Computed values

Compound, Symmetry, System, Theory, Remark, Result, measured
K4SnSiO6, P21/m, -, r2SCAN, doubtful, electron effective mass m* 0.46 m₀, -
orthorhombic NaO4Cl, Cmcm, "(001) surface, 14.2 Å film", PW91, -, electron affinity 1.70 eV, -
In3As2Sb, I-4m2, "(100) surface, 4.4 Å film", PW91, -, ionization potential 4.79 eV, -
orthorhombic RuB2, -, "point defect Fe(Ru), 1/8 substitution", PET-OMat-S (machine-learned potential), -, substitution energy E_sub 0.17 eV, -
(111)-oriented Ru surface, Fm-3m, 4.4-Å-thick slab, PBE, doubtful: it includes the strain energy of another functional's geometry, E_surf 2.27 J m⁻², -
MnP-type NiSi, Pnma, "(001) surface, 8.3 Å film", revPBE, -, theoretical E_g 0.00 eV, "bulk NiSi (Pnma): band gap 0 eV (metallic, no gap)"
InGaO3, R-3, "(0001) surface, 4.7 Å film", HSE06@PBE, -, theoretical smallest valence-to-conduction band gap at the same k-point 2.958 eV, "bulk InGaO3 (β-Ga2O3 type, C2/m): band gap 3.3 eV (approximate)"
ZrAgZnC2, I-4m2, -, PBE, -, a-axis length 4.057 Å; cell length c 11.63 Å; ρ 5.004 g/cm³; ⟨d_NN⟩ 2.130 Å; shortest interatomic contact 2.092 Å, -
Cr2Tl, I4/mmm, -, PBEsol, -, a-axis length 3.033 Å; cell length c 9.548 Å; ρ 11.66 g/cm³; ⟨d_NN⟩ 2.537 Å; shortest interatomic contact 2.383 Å, -
(110)-oriented B2 RuTi surface, Pm-3m, 8.7-Å-thick slab, r2SCAN, -, electron work function 4.65 eV, -
Sb4Ga2Se6Te3, Cm, "two-dimensional crystal, 1-layer-thick film", MACE-MPA-0 (machine-learned potential), doubtful: it includes the strain energy of another functional's geometry, E_form -0.27 eV/atom, -
MgZnO2, P3m1, "neutral point defect Zn(Mg) (site 2 of 2), supercell size: 32 atoms, reference: pure elements", PBEsol+D3(BJ), doubtful: it includes the strain energy of another functional's geometry, formation energy E_f 2.40 eV, -
Sc2GaAl3N6, C2/m, -, r2SCAN, -, mean clamped-ion dielectric constant 6.722, -
A15 Nb3Ge, -, "neutral point defect V(Nb), 32-site supercell", PBEsol, -, average outward relaxation of the first-neighbor shell around the defect 0.002 Å; maximum host-atom displacement 0.197 Å, -
PtTe, R-3m, "two-dimensional crystal, 2 layers thick", PBE+D3(BJ), -, cleaving energy 0.97 J m⁻², -
wurtzite AlAs, P63mc, "point defect Ge(Al), 1/18 substitution", HSE06, -, theoretical largest eigenvalue gap in the neighborhood of the Fermi level 0.882 eV; theoretical ε(lowest unoccupied) − ε(highest occupied) 0.000 eV; maximum local spin moment 0.141 μ_B, "undoped AlAs (phase not stated): band gap 2.23 eV (4 K, indirect)"